DFT results

Task: estimate the r²SCAN result for La12MgIn3 in P4/mmm.
Answer: electrons per atom (filled shells, In 5p) 2.1 and band centre from the Fermi level (filled shells, In 5p) -1.20 eV

Q: What does HSE give for BaSrAuP in F-43m?
A: The calculated least direct gap is 1.33 eV, the calculated band gap with spin-orbit coupling is 0.91 eV and the calculated least direct gap with spin-orbit coupling is 1.27 eV.